DFT results

monoclinic hafnium(IV) oxide, Moᵢ center, q = +3, S = 1/2, approximately C1 symmetry
functional: r²SCAN on HSE06 geometries
net spin on all the Hf atoms: 0.06 electrons
net spin on all the Mo atoms: 0.68 electrons
net spin on all the O atoms: 0.26 electrons